Simulation summary

According to r2SCAN meta-GGA, ordered MgIn1.75Al0.25 in P-3m1, #164 has a ρ × λ (worst axis) of 17.2 ×10⁻¹⁶ Ω m².
At the r2SCAN meta-GGA level, 193Ir Mössbauer spectroscopy of Sc2MnIr3Si4 in P-4m2, #115 shows a ⟨δ⟩ relative to Ir metal of 1.10 mm/s.
At the r2SCAN meta-GGA level, MgPtAu in Cm, #8 shows a shear modulus of elasticity of 57.5 GPa, an elastic modulus of 153 GPa, a Poisson's ratio of 0.33, a mass per unit volume of 14.2 g/cm3, a K of 148 GPa and a universal anisotropic index of 0.54.
At the r2SCAN meta-GGA level, copper nickel tin selenide (Cu2NiSnSe4) in P1, #1 shows an E above hull of 23 meV atom⁻¹, a cohesive energy (E_coh) of 3.56 eV/atom, a mass per unit volume of 5.76 g/cm3 and an E_form (SOC) of -0.329 eV/atom.
At the r2SCAN meta-GGA level, YZrRhCu in F-43m, #216 shows a minimum yttrium–copper bond distance d_min of 2.90 Å, a minimum yttrium–rhodium bond distance d_min of 2.90 Å and a minimum zirconium–rhodium bond distance d_min of 2.90 Å.
At the r2SCAN meta-GGA level, ZrRuSn in P-62m, #189 shows a mean Bader effective charge Q_B of Zr of 1.54 e, a mean Bader effective charge Q_B of Ru of -1.36 e and a mean Bader effective charge Q_B of Sn of -0.17 e.
At the r2SCAN meta-GGA level, Mg4Ru2GeSi in P-6m2, #187 shows an interband ε_2 at 0.5 eV of 21, an interband ε_2 at 0.75 eV of 11, an interband ε_2 at 1 eV of 13, an interband ε_2 at 1.25 eV of 20, an interband ε_2 at 1.5 eV of 17 and an interband ε_2 at 2 eV of 9.9.
According to r2SCAN shifted to the HSE06 gap, CsCr3S3 in P63/m, #176 has an ordinary refractive index at 589 nm of 2.55 and a refractive index n in the crystallographic c direction at λ = 589 nm of 4.24.